monoclinic HfGeAs₂ (P2₁/m) by r2SCAN+rVV10 => calculated density 8.52 g/cm^3, formation energy with respect to competing phases 49 meV atom⁻¹, cohesion energy 4.83 eV atom⁻¹, density of states at the Fermi level 0.08 per eV per atom
triclinic LaMnFeCrN₄ (P1), no spin by r²SCAN => calculated density 6.36 g/cm^3, cohesion energy 4.75 eV atom⁻¹, density of states at the Fermi level 0.726 per eV per atom
tetragonal TiMo₂In (P4/nmm) by r²SCAN => calculated density 8.28 g/cm^3, formation energy with respect to competing phases 61 meV atom⁻¹, cohesion energy 4.71 eV atom⁻¹, density of states at the Fermi level 0.59 per eV per atom
monoclinic ScAs₃Se₆ (C2/c) by r2SCAN+rVV10 => calculated density 4.85 g/cm^3, formation energy with respect to competing phases 6 meV atom⁻¹, cohesion energy 3.55 eV atom⁻¹
triclinic Sr₆GeRu₃SbO₁₈ (P1) by r²SCAN => calculated density 5.85 g/cm^3, cohesion energy 5.19 eV atom⁻¹
monoclinic AuSnF₃ (P2₁/m) by r2SCAN+rVV10 => calculated density 7.95 g/cm^3, formation energy with respect to competing phases 221 meV atom⁻¹, cohesion energy 3.88 eV atom⁻¹
orthorhombic MnFeB (Cmcm) by r²SCAN => calculated density 6.88 g/cm^3, formation energy with respect to competing phases 53 meV atom⁻¹, cohesion energy 4.95 eV atom⁻¹, density of states at the Fermi level 0.23 per eV per atom
monoclinic Sc₃Si₄Bi₃ (P2/m) by r2SCAN+rVV10 => calculated density 6.32 g/cm^3, formation energy with respect to competing phases 62 meV atom⁻¹, density of states at the Fermi level 0.32 per eV per atom
orthorhombic V₂SiO₄ (Pnma) by r2SCAN+U => calculated density 4.16 g/cm^3
tetragonal Fe₂Co₃Sn (P4/nmm) by r²SCAN => calculated density 8.88 g/cm^3, formation energy with respect to competing phases 54 meV atom⁻¹, cohesion energy 4.55 eV atom⁻¹, density of states at the Fermi level 0.15 per eV per atom
PbV4O9 (P4/n) by r2SCAN+U => calculated density 5.00 g/cm^3, formation energy with respect to competing phases 26 meV atom⁻¹
trigonal Ag₂MgO₂ (P3̄m1) by r²SCAN => calculated density 6.43 g/cm^3, formation energy with respect to competing phases 83 meV atom⁻¹, cohesion energy 3.82 eV atom⁻¹